LiSb3O8 (P21/c); r2SCAN, under hydrostatic pressure; bulk modulus B under hydrostatic conditions 151 GPa
ZnSiSb2 (I-42d); r2SCAN, under hydrostatic pressure; bulk modulus B under hydrostatic conditions 57 GPa
ScNbNi2Sn2 (I-42d); r2SCAN, under hydrostatic pressure; bulk modulus B under hydrostatic conditions 131 GPa
CaAl2O4 (Cmcm); r2SCAN, under hydrostatic pressure; bulk modulus B under hydrostatic conditions 199 GPa